DFT results

- La-doped Pbcn HfO2 (6.25 cat.% La) with compensating O vacancies on 1.56% of O sites, zero external stress, random alloy modelled by one Hf30La2O63 SQS: HSE06 on r²SCAN+rVV10 geometries (remark: not checked against measurements) calculated electronic band gap (counting any defect levels) 4.91 eV
- Cd-substituted polar orthorhombic ZrO2 with Cd on 6.25% of cation sites and 3.12% of the O sites vacant to compensate it, zero external stress, random alloy modelled by one Zr30Cd2O62 SQS: HSE06 on r²SCAN+rVV10 geometries (remark: not checked against measurements) calculated electronic band gap (counting any defect levels) 4.59 eV
- 180° domain wall parallel to (31-40) in AlN (wurtzite, P6_3mc), IDB* with kinks 3.5 u.c. apart, migration step = shift of the existing kinks, +5% biaxial strain ⊥ c: HSE06 on r²SCAN+rVV10 geometries (remark: not checked against measurements; small changes of the gap are unreliable) calculated electronic band gap (of a single domain, on the supercell's k-mesh) 4.60 eV, calculated electronic band gap (with the walls, on the supercell's k-mesh) 4.51 eV, VBM shift relative to a single domain 0.06 eV, ΔE_CBM (vs. single domain) -0.03 eV
- coherent, periodic (001) multilayer of perovskite-phase SrTiO3 and BaTiO3, 1 and 1 cation planes in turn, stress-free, space group Cm: DD-PBE0 on r²SCAN+rVV10 geometries (remark: not checked against measurements) calculated electronic band gap 3.59 eV
- rock salt GaN with Mg on 4.17% of the cation sites and Ti on 4.17% of the cation sites, stress-free, one quasi-random Ga44Mg2Ti2N48 cell: r2SCAN (remark: the same calculation in HSE06 missed its lab check) calculated electronic band gap (counting any defect levels) 1.34 eV
- polar orthorhombic HfO2 (space group 29) with a cation-site Sn fraction of 6.25%, (111) thin film under 0% biaxial strain, one quasirandom Hf30Sn2O64 supercell: r2SCAN (remark: not checked against measurements) calculated electronic band gap (counting any defect levels) 4.46 eV
- rutile TiO2 supercell (8 formula units) containing 1 oxygen vacancy and 2 Ga substituting for Ti, lowest-energy configuration found, (110) film under 0% biaxial strain, space group Cm: HSE06 on r²SCAN+rVV10 geometries (remark: not checked against measurements; for one orientation of the dopants) calculated electronic band gap 3.69 eV
- scandium and niobium co-doped tetragonal-phase ZrO2 (P42/nmc), at 12.5% and 12.5% of cation sites, respectively, zero external stress, random alloy modelled by one Zr24Sc4Nb4O64 SQS: LDA (remark: not checked against measurements) calculated electronic band gap (counting any defect levels) 3.19 eV
- 8-formula-unit BaTiO3 perovskite supercell with 2 Hf substituted for Ti, SG Cm, 1 SQS cell, unstressed: PBEsol (remark: not checked against measurements) calculated electronic band gap 2.44 eV
- 180° domain wall parallel to (31-40) in BeO (wurtzite, P6_3mc), IDB* with kinks 3.5 u.c. apart, migration step = shift of the existing kinks, +2% biaxial strain ⊥ c: HSE06 on r²SCAN+rVV10 geometries (remark: not checked against measurements; small changes of the gap are unreliable) calculated electronic band gap (of a single domain, on the supercell's k-mesh) 9.21 eV, calculated electronic band gap (with the walls, on the supercell's k-mesh) 9.12 eV, VBM shift relative to a single domain 0.06 eV, ΔE_CBM (vs. single domain) -0.03 eV
- barium-doped HfO2, antipolar orthorhombic phase (Pbca), 3.12% of cation sites doped, 1.56% of oxygen sites vacant as compensation, polar-phase (111) in-plane lattice, ε_∥ = +1%, this phase in its lowest-energy epitaxial orientation, single quasirandom Hf31BaO63 supercell: r2SCAN (remark: not checked against measurements) calculated electronic band gap (counting any defect levels) 4.67 eV
- 180° domain wall parallel to (21-30) in ZnO (wurtzite, P6_3mc), IDB* with kinks 2.5 u.c. apart, migration step = shift of the existing kinks, -1% biaxial strain ⊥ c: HSE06 on r²SCAN+rVV10 geometries (remark: not checked against measurements; small changes of the gap are unreliable) calculated electronic band gap (of a single domain, on the supercell's k-mesh) 2.52 eV, calculated electronic band gap (with the walls, on the supercell's k-mesh) 2.53 eV, VBM shift relative to a single domain 0.03 eV, ΔE_CBM (vs. single domain) 0.03 eV